Calculated properties

With LAK, we obtain for Cd_Pd in PdAu (space group P4/nmm) (1 out of 16) (remark: doubtful) an electronic density of states near the Fermi level (within about 0.4 eV) of 0.570 states/eV per atom.
With PBE+D3(BJ), we obtain for a sheet of HfTaSe₄ (space group C2/m) (number of layers: 4) a mean NN distance of 2.613 Å, a z_max − z_min of the atomic positions of 21.59 Å and an average layer-to-layer distance of 6.101 Å.
With SevenNet-l3i5 (machine-learned potential), we obtain for NbP (space group P6̄m2) a volume of 16 Å³ per atom.
With PBEsol, we obtain for Cd_Ga (site 1 of 5) in ordered GaP₀.₄As₀.₆ (space group Cm) (1 out of 15) (remark: doubtful) a substitution energy E_sub of 1.0 eV.
Calculations on neutral Si_C in CSi₅N₈ (space group I4̄) (pure-element reservoirs, 56-atom supercell) with PBE (remark: doubtful: it includes the strain energy of another functional's geometry) yield an E_form of -4.6 eV.
Calculations on ordered Sb₂S₁.₅Se₀.₅Te (space group Pm) with PET-OMat-S+D3(BJ) (machine-learned potential) (remark: without LO-TO splitting) yield a top zone-centre optical mode of 254 cm^-1.
With rSCAN, we obtain for a neutral Pd vacancy (6-fold site) in LaPd5 (space group P6/mmm) (36-atom cell, Pd-rich) (remark: doubtful: it includes the strain energy of another functional's geometry) an E_form of 1.1 eV.
With LDA, we obtain for CuZnS₂ (space group P4̄m2) an electronic density of states near the Fermi level (within about 0.4 eV) of 0.548 states/eV per atom.
Calculations on the Ge₃Si₂C (100) surface (space group Imm2) (t_film = 5.5 Å) with PET-MAD-S 1.6 (machine-learned potential) yield a surface formation energy of 1.3 J m-2.
Calculations on N substituting for S (site 4 of 5) in W4S5Se3 (space group P3m1) (1 in 15) with PBE+D3(BJ) yield an a-axis lattice constant of 3.192 Å, a c of 24.64 Å, an average distance from the dopant site to its 3 nearest neighbors of 2.027 Å and a lattice volume change on a per-atom basis of -0.952 %.
Calculations on the ordered CdS₀.₅Te₀.₅ (112̄0) surface (space group P3m1) (t_film = 6.5 Å) with PBEsol yield a valence band maximum below the vacuum level of 5.7 eV.
With r²SCAN, we obtain for Ti₃Ta₂Ru₅ (space group P2/m) a calculated bandgap of 0.0 eV.